Simulation summary

Crystal  System  Method  Remark  ⁷¹Ga quadrupole coupling C_Q (eQV_zz/h) [MHz]  Electric field gradient asymmetry parameter
amorphous InGaZnO4 quenched at 270 K/ps  Ga atom (neighbours O at 1.80, 1.88 and 1.89 Å; H at 1.61 Å; nearest metal Zn at 2.88 Å; 1.61 Å from the defect) at an O vacancy holding one H (charge +1; as H on metal; the missing O was bonded to 1 In and 2 Ga; nearest metals Ga at 1.8 Å, Ga at 2.0 Å, In at 2.5 Å, In at 3.2 Å and Zn at 3.2 Å)  LAK on r2SCAN geometries  such values missed their lab check; a learned potential made the glass; includes a lasting rearrangement of the glass  -6.3  0.39